Computed values

| crystal | symmetry | case | method | remark | result | experiment |
|---|---|---|---|---|---|---|
| Ge₃S₄Sr | #6 | - | r2SCAN meta-GGA | - | rms vibrational amplitude of S in the a direction at 298 K 0.125 Å; RMS atomic displacement (S, b axis, 298 K) 0.097 Å; root mean square atomic displacement (S, ∥ c, 298 K) 0.110 Å | - |
| CaZnSn | P63/mmc | - | HSE06 + spin-orbit coupling | - | thermoelectric power of the undoped crystal parallel to the c axis at room temperature -17 μV K⁻¹ | - |
| GeBi₂Te₄/Cu₂WS₄ heterobilayer | - | - | r2SCAN+rVV10 with HSE06 band edges | - | conduction band offset of GeBi₂Te₄ with respect to Cu₂WS₄ -0.945 eV | - |
| La3AlCrS7 | P21 | - | HSE06 hybrid DFT | - | computed minimum vertical gap between the valence and conduction bands 2.12 eV | - |
| In₂O₅Sr₂ | #12 | Cl substituting for O, lattice site 2a (0 0 0), growth environment most favourable for its incorporation | r2SCAN with HSE06 band edges | further charges may be stable | formation energy (EF = Eg/2) 1.07 eV | - |
| karrooite (MgO₅Ti₂) | #63 | r²SCAN-relaxed geometry | evGW0 | - | computed minimum vertical gap between the valence and conduction bands 5.26 eV | band gap 3.4 eV (pseudobrookite) |
| Rb₃S₇U₂ | #12 | - | r2SCAN+rVV10 | - | computed minimum vertical gap between the valence and conduction bands 0.68 eV | - |
| Co4Ni4Ir | I4/mmm | 193Ir Mössbauer spectrum | r2SCAN meta-GGA | - | electric quadrupole splitting at the iridium nucleus -0.03 mm/s | - |
| AgAu₂PtSr₈ | #10 | - | r2SCAN meta-GGA | - | Au quadrupolar coupling constant CQ (absolute value) 37.0 MHz; highest Au NQR frequency 18.7 MHz | - |
| Ba₂CuO₃ | #71 | Cu 2p core level, reference: copper, in space group 225 | r2SCAN meta-GGA | Divalent Cu's line probably comes out about 2 eV too low, so even the shift's sign may be wrong | BE relative to the VBM 931.94 eV; chemical shift of the core level -0.76 eV; screening contribution to the core-level shift -0.88 eV | - |
| HfIn₃Ir₂Zr₂ | #38 | 193Ir Mössbauer parameters | r2SCAN meta-GGA | - | electric quadrupole splitting at the iridium nucleus 3.85 mm/s; principal EFG component Vzz at the Ir site 25.0 ×10²¹ V/m²; electric field gradient asymmetry η at the iridium nucleus 0.05 | - |
| cubic LaCd(111)/orthorhombic Si₂N₂O(100) | - | - | r2SCAN+rVV10 | - | interface dipole -1.81 eV | - |
| LiO₆PtTe | #163 | - | HSE06 hybrid DFT | - | computed band gap Eg 0.23 eV | - |
| AlIr₂Sr₂ | #71 | - | r2SCAN meta-GGA | - | principal EFG component Vzz at the Ir site -31.0 ×10²¹ V/m²; electric field gradient asymmetry η at the iridium nucleus 0.27 | - |
| γ-CuBr | F-43m | on the r2SCAN structure | r2SCAN with independent particles and G0W0's gap, at long wavelengths | - | n 2.08; linear birefringence 0.000 | refractive index 2.12 (cubic) |
| CsHgS₂Tl | #13 | - | r2SCAN+rVV10 | - | principal EFG component Vzz at the Hg site -68.9 ×10²¹ V/m²; electric field gradient asymmetry η at the mercury nucleus 0.07; Hg quadrupolar coupling constant CQ (absolute value) 645 MHz; highest Hg NQR frequency 323 MHz | - |
| rhombohedral GeTe(112̄0) on a hexagonal MoSe₂(0001) substrate | - | - | r2SCAN+rVV10 with HSE06 band edges | this method missed its lab check | valence band offset of GeTe with respect to MoSe₂ 0.67 eV; conduction band offset of GeTe with respect to MoSe₂ -0.12 eV | - |
| F₆IrKNa | #149 | - | r2SCAN meta-GGA | - | size of the spin moment per iridium atom with spin-orbit interaction included 0.07 Bohr magnetons; net μ_spin (SOC) 0.15 μB per formula unit | - |
| CCoO₅ | #1 | - | r2SCAN+U+rVV10 | - | in-plane hole mass 2.6 m_0; hole DOS mass mdh 7.0 m_0; effective density of states in the valence band at room temperature 4.7e+20 cm^-3; valence-band separation Ev1 − Ev2 within the VBM spin channel 0.40 eV; energy separation between the spin-up and spin-down valence-band maxima 0.26 eV | - |
| Ag₂I₄MoO₁₄ | #15 | r²SCAN-relaxed geometry | G0W0 from HSE06 | - | computed minimum vertical gap between the valence and conduction bands 4.55 eV | - |
| GaInO₅Zn₂ | #194 | - | r2SCAN + spin-orbit coupling | - | conductivity-to-relaxation-time ratio (undoped, a direction, 900 K) 0.00017 ×10¹⁸ per Ω m s | - |
| CoS₃TlV | #11 | - | r2SCAN shifted to the HSE06 gap | - | computed absorption onset relative to the band gap 0.05 eV; absorption threshold for vertical transitions at α = 10 μm⁻¹ 1.40 eV; direct contribution to the absorption coefficient at 589 nm 30 per μm; ideal PCE at 0.5 μm absorber thickness (direct transitions only) 31.4 % | - |
| PRhSb | #14 | - | GW (G0W0 from r2SCAN) | - | computed band gap Eg 0.69 eV | - |
| CsMnScCl6 | P312 | - | r2SCAN + spin-orbit coupling | - | orbital contribution to the Mn magnetic moment with spins oriented along the c axis 0.005 Bohr magnetons; Mn orbital moment for magnetization along [1 1̄ 0] 0.004 Bohr magnetons | - |
| amorphous Si₂N₂O | - | F substituting for N, averaged over sites | HSE06 hybrid DFT | this method failed its lab check in oxides; a learned potential made the glass; only 2 of 6 sites gave a value | effective Hubbard correlation energy U of the defect in the +1 charge state -1.21 eV; effective Hubbard correlation energy U of the defect in the 0 charge state 3.08 eV | - |
| H₁₃Mg₄NaOs₂ | #194 | - | r2SCAN meta-GGA | - | Os quadrupolar coupling constant CQ (absolute value) 34.7 MHz; highest Os NQR frequency 17.4 MHz | - |
| FeGeIr₄Zn₂ | #123 | 193Ir Mössbauer parameters | r2SCAN meta-GGA | - | electric quadrupole splitting at the iridium nucleus 0.76 mm/s; principal EFG component Vzz at the Ir site 4.67 ×10²¹ V/m²; electric field gradient asymmetry η at the iridium nucleus 0.55 | - |
| Ba₂IrO₄ | #142 | - | r2SCAN meta-GGA | - | principal EFG component Vzz at the Ir site -12.4 ×10²¹ V/m²; electric field gradient asymmetry η at the iridium nucleus 0.00 | - |
| ScSe₃Sn | #36 | free holes | r2SCAN + spin-orbit coupling | The undoped crystal's own electrons and holes change the coefficient by 10 μV/K or more up to 10²¹ per cm³ at 300 K, up to 10²¹ at 600 K and up to 10²¹ at 900 K, and the second set's often at heavier doping and lower temperature too. Those values, of which some even have their sign reversed, hang on the overlap, and on giving electrons and holes the same relaxation time. r2SCAN can close a real gap. HSE06 gives these bands no gap | Seebeck coefficient α for a doping density of 1e+21/cm³ at 900 K -4 μV K⁻¹ | - |
| Al₃ScY₅ | #189 | - | r2SCAN meta-GGA | - | density of states at the Fermi level 0.61 per eV per atom | - |
| C₃N₆Sm₂ | #12 | 600 K | r2SCAN meta-GGA | - | grain-interior phonon thermal conductivity parallel to a at 100 nm grain size 2.4 W/mK; b-axis κph within one 100 nm crystallite 2.8 W/mK; c-axis lattice thermal conductivity of a single 100 nm grain 5.2 W/mK | - |
| MoO₆Sr₃ | #148 | - | r2SCAN meta-GGA | - | electron polaron mass 5.1 m_0 | - |